First-principles data

Compound, Symmetry, Case, Functional, Remark, Result
ZnGaInO₄, P2/m, "In vacancy, Ga and Zn ordered in rows, charge -2, spin 1/2, on the In site with 6 O at a mean 2.19 Å, about Cs symmetry, nucleus: Ga with 5 O at 1.86 to 2.21 Å, 4.62 Å from the atom with the most spin, mean of 2 alike", PBEsol on HSE06 geometries, -, nuclear quadrupole coupling constant (NQCC) of gallium-69 -11.3 MHz; spin-up minus spin-down electron count in the atom's Voronoi cell 0.000 electrons
SiO₂ (amorphous), -, "reaction Si-O + H2O → Si-OH + H-O of one molecule with one Si-O bond, at one 1.62 Å bond picked as typical, with the attacked Si bonded to 4 O, and the leaving O to 2 Si at an angle of 128° to the bond, with the molecule beside it, before it reacts", r²SCAN+rVV10, a learned potential made the glass, net charge on the attacked Si by Bader partitioning 3.27 e; leaving O Bader charge -1.63 e; Bader charge of the oxygen from the molecule -1.25 e; Bader charge on the transferred H atom 0.62 e
step from cyclo[C(C(CH₂)(CH₃))CH(O)CHC(CH₂)CHCH]* and O* (initial state) to cyclo[C(C(CH₂)₂)CH(O)CHC(CH₂)CHCH]* and OH* (final state) on the Ru(0001) facet, -, -, r²SCAN+rVV10//rev-vdW-DF2, not checked against measurements, reaction energy with each species adsorbed separately 0.10 eV
amorphous HfO₂ with 6.7 OH per 100 Å² of surface, -, "inhibitor layer of 1-hexyne (bound by BuCCH + OH* → C6H9* + H2O), 1.19 nm² cell", optB88-vdW//r²SCAN+rVV10, r2SCAN+rVV10 missed its lab check on layers' densities and losses; one patch of a glass that a learned potential made; the full layer is unfavourable at 200 °C and 100 Pa, reaction energy per additional molecule on increasing the coverage from 4.2 to 5 nm⁻² 0.63 eV; reaction energy per additional molecule on increasing the coverage from 5 to 5.9 nm⁻² 0.94 eV